{"formula": "SnFCl", "sg": "P4/nmm", "xc": "r²SCAN", "lowest zone-center optical phonon frequency (negative if imaginary) [cm⁻¹]": -95.33}
{"formula": "Heusler AlCo2Ti", "sg": "Fm-3m, #225", "case": "+3.6% biaxial strain in the (001) plane", "xc": "r²SCAN", "lowest zone-center optical phonon frequency (negative if imaginary) [cm⁻¹]": 206.3}
{"formula": "HgAg2SiS2Se2", "sg": "C2, #5", "xc": "PBEsol", "lowest zone-center optical phonon frequency (negative if imaginary) [cm⁻¹]": 22.57}
{"formula": "Au4Cu", "sg": "I4/mmm", "xc": "HSE06", "lowest zone-center optical phonon frequency (negative if imaginary) [cm⁻¹]": 46.79}
{"formula": "cubic spinel cadmium indate", "case": "+1.2% biaxial strain in the (111) plane", "xc": "r²SCAN", "lowest zone-center optical phonon frequency (negative if imaginary) [cm⁻¹]": 85.88}
{"formula": "Al2AgNi", "sg": "R3m, #160", "xc": "PET-OMat-S (machine-learned potential)", "lowest zone-center optical phonon frequency (negative if imaginary) [cm⁻¹]": 78.24}
{"formula": "SnCdPb2Te4", "sg": "R3m, #160", "case": "+2% uniaxial strain along [0001], other dimensions held", "xc": "r²SCAN", "lowest zone-center optical phonon frequency (negative if imaginary) [cm⁻¹]": 25.87}
{"formula": "NiCo2Mo3", "sg": "P-6m2, #187", "xc": "r²SCAN", "lowest zone-center optical phonon frequency (negative if imaginary) [cm⁻¹]": 65.75}
{"formula": "HfCaSb", "sg": "P4/nmm, #129", "xc": "PBEsol", "lowest zone-center optical phonon frequency (negative if imaginary) [cm⁻¹]": 90.52, "basal-plane ρe-ph at 300 K [μΩ-cm]": 16.61, "phonon-limited resistivity along the c axis at 300 K [μΩ-cm]": 189.7, "electron-phonon coupling constant λ": 0.176, "mean free path of electrons at 300 K [nm]": 16.33}
{"formula": "ordered In0.5Ga0.5As", "sg": "Cm, #8", "case": "+1.5% biaxial strain in the (001) plane", "xc": "r²SCAN", "lowest zone-center optical phonon frequency (negative if imaginary) [cm⁻¹]": 45.47}
{"formula": "AgLiNaAs", "sg": "F-43m, #216", "xc": "LDA", "lowest zone-center optical phonon frequency (negative if imaginary) [cm⁻¹]": 111.5}
{"formula": "Cu2Sr2SiGe", "sg": "P-6m2, #187", "xc": "SevenNet-0 (machine-learned potential)", "lowest zone-center optical phonon frequency (negative if imaginary) [cm⁻¹]": 61.13}